Simulation summary

We ran GGA-PBEsol on LiBiHfPbO6 (space group F-43m) (under 9 GPa pressure) and found that its mean atomic volume is 13.3 Å^3/atom.
We ran GGA-PBE on TiVO4 (space group Cm) (under biaxial strain of +1.2% in the (010) plane) and found that its lattice parameter a is 12.27 Å, its b-axis lattice constant is 3.716 Å, its c-axis lattice parameter is 6.617 Å, its mass density is 3.743 g/cm3, its average nearest-neighbor distance ⟨dNN⟩ is 1.833 Å and its shortest V nearest-neighbour distance is 1.712 Å.
We ran GGA-PBE on VWN2 (space group R-3m) (in the unit cell of TiWN2) and found that its average nearest-neighbor distance ⟨dNN⟩ is 2.129 Å and its average V-site bond length (6 nearest neighbors) is 2.108 Å.
We ran optB88-vdW on HfSn3O8 (space group Cmmm) and found that its directionally averaged hole effective mass (harmonic mean) is 1.672 mₑ.